With r2SCAN, we obtain for Ba2BiAmO6 (space group C2/m) an electric field gradient Vzz at Ba of -6.62 ×10²¹ V/m², a (Vxx − Vyy)/Vzz at the Ba site of 0.65, a magnitude of the Ba quadrupole coupling constant of 37.8 MHz, a highest ν_NQR(Ba) of 20.2 MHz, an electric field gradient Vzz at Bi of -2.95 ×10²¹ V/m² and a (Vxx − Vyy)/Vzz at the Bi site of 0.02.

Calculations on monoclinic BiBrI₂ (space group C2/m) with r2SCAN+rVV10 yield a me*[010] of 0.29 m_0, an effective mass of electrons at an angle of 14° to [101] of 0.85 m_0 and an effective mass of electrons at an angle of 16° to [101̄] of 2.5 m_0.

Calculations on monoclinic Ni₂S₅Sr₂Zr (space group C2/m) with r2SCAN yield a magnitude of the Ni quadrupole coupling constant of 32.4 MHz, a highest ν_NQR(Ni) of 16.4 MHz, an electric field gradient Vzz at Zr of -5.91 ×10²¹ V/m², a (Vxx − Vyy)/Vzz at the Zr site of 0.84, a magnitude of the Zr quadrupole coupling constant of 25.1 MHz and a highest ν_NQR(Zr) of 6.83 MHz.

With r2SCAN+rVV10, we obtain for hexagonal As₂Cs₅Na (space group P6₃/mmc) a dNN(Na–As) of 2.74 angstrom, a dNN(Cs–As) of 3.64 angstrom and a dNN(Cs–Na) of 3.65 angstrom.

With r2SCAN, we obtain for the 99Ru Mössbauer spectrum of Nb3VRu (space group C2/m) a δ(Ru) relative to metallic Ru of 0.04 mm/s, a quadrupole coupling eQV_zz at the Ru site of 0.29 mm/s, an electric field gradient Vzz at Ru of 3.81 ×10²¹ V/m² and a (Vxx − Vyy)/Vzz at the Ru site of 0.67.

With r2SCAN, we obtain for monoclinic CoIrNi (space group C2/m) a ΔHf of 0.04 eV/atom.

Calculations on Au2PbBi (space group Amm2) with r2SCAN yield an unscreened plasma energy of the conduction electrons of 7.21 eV, a smallest eigenvalue of the unscreened plasma frequency tensor of 6.41 eV, a lowest bulk plasmon energy of 10.46 eV, a quasi-static Q_LSPR (−ε1/ε2) at 633 nm of 0.85, a total solar absorptance of an opaque surface of 26 % and a daylight transmission at 10 nm thickness of 21 %.

Calculations on Sc5AuGa2 (space group I4/mcm) with r2SCAN yield a mean Bader charge on scandium atoms of 1.41 e, a mean Bader charge on gold atoms of -3.07 e and a mean Bader charge on gallium atoms of -2.00 e.